Within harmonic transition-state theory on rev-vdW-DF2, the Langmuir–Hinshelwood step RuOF4* + BH2* → RuOF3* + BH2F* on Ru(0001) (remark: this method missed its lab check on barriers; a bond is so stretched that an adsorbate may be little more than its pieces) is found to have a log10 of the reverse rate coefficient in s⁻¹ per surface site at 300 °C, for unit coverages of the reacting species of -5.5.

H2(a) → 2 H(a) over Mo(110) predosed with Cl to 8.9 atoms/nm² (slab area 1.12 × 10⁻¹⁴ cm² per cell) was studied in harmonic transition-state theory on r²SCAN+rVV10//rev-vdW-DF2 (remark: the same calculation in rev-vdW-DF2 missed its lab check on clean surfaces' barriers; the layer rearranges into a higher form than its reference, and a lower one may exist), where its log10 of the reverse rate coefficient in s⁻¹ per surface site at 300 °C, for unit coverages of the reacting species equals 4.5.

Within harmonic transition-state theory on optB88-vdW//rev-vdW-DF2, bond scission in HN(CH3)2* giving N(CH3)2* + H* on Si-terminated tetragonal MoSi2(112) after adsorption of an additional 14.5 Si atoms nm⁻² (slab area 1.24 × 10⁻¹⁴ cm² per cell) (remark: the same calculation in rev-vdW-DF2 missed its lab check on clean surfaces' barriers; the layer is metastable) is found to have a log10 of the reverse rate coefficient in s⁻¹ per surface site at 300 °C, for unit coverages of the reacting species of -0.5 and a base-10 logarithm of the reactive sticking coefficient at 300 °C of 0.0.